Computed values

Task: estimate the LDA result for a sheet of SnSe (space group P21/m) (1 layer) (remark: doubtful: the cells may differ in a second way, such as a distortion that only some of them made, so their differences needn't come from the stated change).
Answer: electron effective mass 0.07 electron masses

Q: What does vdW-DF-cx give for a two-dimensional (2D) nanosheet of Br6NaTa (space group C2/m) (2 layers) (remark: doubtful)?
A: The electron effective mass is 1.66 electron masses.

Q: What does HSE06+D3 give for ZrPtSSe3 (space group Pm)?
A: The electron effective mass is 0.45 electron masses.

Task: estimate the HISS result for C2KRb (space group Pnma).
Answer: electron effective mass 1.23 electron masses

Task: estimate the HISS result for BSe (space group R3m).
Answer: electron effective mass 0.35 electron masses

Q: What does rVV10 give for Te5S (space group P1) (remark: doubtful: the gap is so narrow that the bands may be inverted)?
A: The electron effective mass is 0.08 electron masses.

Q: What does optPBE-vdW give for Ge2Sc2Te5 (space group Cm) (remark: doubtful)?
A: The electron effective mass is 0.85 electron masses.

Q: What does HISS give for Pb6SSe2Te3 (space group Pmm2) (remark: doubtful)?
A: The electron effective mass is 0.18 electron masses.